Computed values

Calculations on In3 Sr1 (Pm-3m) with r2SCAN yield a density of 6.40 g/cm3, a decomposition energy ΔEd (compound minus competing phases) of 100 meV per atom, a cohesive energy (E_coh) of 2.63 eV per atom and a total density of states (TDOS) at EF of 0.45 per eV per atom.
Calculations on Te5 Y2 Zr2 (P-3m1) with PBE yield a density of 6.13 g/cm3, a decomposition energy ΔEd (compound minus competing phases) of 204 meV per atom, a cohesive energy (E_coh) of 4.65 eV per atom and a total density of states (TDOS) at EF of 0.57 per eV per atom.
Calculations on In1 Nb1 Ti2 (P4/mmm) with r2SCAN yield a density of 6.94 g/cm3 and a total density of states (TDOS) at EF of 0.996 per eV per atom.
With PBEsol, we obtain for In1 N1 Zr3 (Cmcm) a density of 7.40 g/cm3 and a total density of states (TDOS) at EF of 0.56 per eV per atom.